First-principles data

Q: What does DFT-HSE06 give for F at the O position (F_O) (site 1 of 3) in double perovskite TaAlCa2O6 (1 out of 24)?
A: The computed largest eigenvalue gap in the neighborhood of the Fermi level is 4.413 eV, the computed energy of the lowest unoccupied state relative to the highest occupied state is 1.413 eV, the net spin magnetization integrated over the cell is 1 μB and the largest on-site spin moment is 0.430 μB.

Q: What does DFT-HSE06 give for CdZnGe2N4 (space group #7)?
A: The computed band gap is 2.8 eV.

Q: What does SOGGA give for the (110) surface plane of NiPt3Fe4 (space group #123) (9.4 Å thick layer) (remark: doubtful: it includes the strain energy of another functional's geometry)?
A: The surface formation energy is 2.6 J/m^2.

Task: estimate the DFT-HSE06 result for the (101) surface plane of AlCu2Co2 (space group #139) (8.2 Å thick layer) (remark: doubtful).
Answer: workfunction 4.2 eV

Task: estimate the HSE06+D3(BJ) result for Bi2Sb4S4Te5 (space group Cm) (remark: doubtful: it includes the strain energy of another functional's geometry).
Answer: E_f -0.2 eV/atom

Q: What does PET-OMAD-S (machine-learned potential) give for a neutral Ta antisite on the W site (Ta_W) (6-fold site) in MoW2TaAs6 (space group #8) (pure-element reservoirs, 30-atom supercell)?
A: The formation enthalpy is -0.6 eV.

Q: What does DFT-r2SCAN give for P at the S position (P_S) (next to 2 Cd and 2 Mg) in Cd3Mg3S2Te4 (space group #1) (1 out of 6)?
A: The a-axis lattice constant is 4.483 Å, the b is 8.939 Å, the c is 9.671 Å, the avg. dopant–NN distance (4 neighbors) is 2.584 Å and the ΔV/V (per-atom volumes) is 0.223 %.

Q: What does DFT-r2SCAN give for the (110) surface plane of BiHgBaNa (space group #216) (5.7 Å thick layer)?
A: The surface formation energy is 0.4 J/m^2.

Q: What does DFT-r2SCAN give for GeSiC (space group #109)?
A: The computed band gap is 0.0 eV.

Q: What does HSE06+D3(BJ) give for InGa5TeSe2S3 (space group Cm)?
A: The computed band gap is 1.8 eV.

Task: estimate the DFT-r2SCAN result for In2AlGaMg2O8 (space group #8).
Answer: conduction-band effective mass 0.28 m₀

Task: estimate the PET-OMAD-S (machine-learned potential) result for a neutral Pd monovacancy (V_Pd) in BiPdS (space group #198) (pure-element reservoirs, 24-atom supercell).
Answer: formation enthalpy 1.2 eV

Q: What does TASK give for a 2D sheet of AlInSe3 (space group #160) (2-layer slab)?
A: The m_h* (harmonic average over directions) is 0.486 m₀.

Q: What does TM give for a (100) thin film of InScSr (about 7 Å thick, orientation given in the ordered crystal's axes, with magnesium in place of the outermost indium)?
A: The density of states N(E) averaged over approximately E_F ± 0.2 eV is 1.334 states/eV per atom.

Task: estimate the DFT-r2SCAN result for the (100) surface plane of Pt2Co (space group #139) (4.0 Å thick layer).
Answer: surface formation energy 2.2 J/m^2

Q: What does DFT-HSE06 give for Mg5CaSe6 (space group #157) (remark: doubtful: the cell and its end members may not have kept one structure)?
A: The mixing energy relative to MgSe and CaSe in the P63mc structure is 29.96 meV atom⁻¹.

Q: What does DFT-PBEsol give for Ga2AgPtSr (space group #129)?
A: The lowest optical phonon frequency at Γ (imaginary shown as negative) is 51.47 cm^-1.

Q: What does DFT-r2SCAN give for the (11-20) surface plane of Cu2NiRh (space group #166) (6.4 Å thick layer)?
A: The net spin moment is 0.3 μB per atom.

Task: estimate the PET-OMat-S (machine-learned potential) result for Pt substituting for Ag in MgY2Ag (space group Fm-3m) (1 in 8).
Answer: substitution energy -1.8 eV

Q: What does mBEEF give for Si substituting for Al in Cs2LiAlCl6 (space group Fm-3m) (1 in 4)?
A: The net spin magnetization integrated over the cell is 1 μB and the largest on-site spin moment is 0.311 μB.

Task: estimate the DFT-PBEsol result for a 2D sheet of TiHf2S5Se.
Answer: E_vac − E_CBM 5.5 eV

Q: What does PET-OMAD-S (machine-learned potential) give for Mg3SiGe (space group #26)?
A: The atomic volume is 19 Å³ per atom.

Q: What does OFR2 give for RuN2 (space group Pnnm)?
A: The density of states N(E) averaged over approximately E_F ± 0.4 eV is 0.467 states/eV per atom.

Q: What does DFT-PBEsol give for chromium diarsenide (space group #34)?
A: The largest on-site spin moment is 2.106 μB.